gas-phase dissociative ionization e⁻ + Hf(NHMe)(NMe2)3 → Hf(NMe2)3⁺ + NHMe + 2 e⁻ by B2GP-PLYP-D3(BJ)//ωB97X-D3(BJ) (remark: not checked against measurements) => thermodynamic threshold energy at 0 K 9.52 eV
gas-phase dissociative ionization e⁻ + V(NtBu)F3 → V(NtBu)F2 + F⁺ + 2 e⁻ by ωB97M-V//ωB97X-D3(BJ) (remark: not checked against measurements; the double hybrid and the other functionals disagree) => thermodynamic threshold energy at 0 K 22.32 eV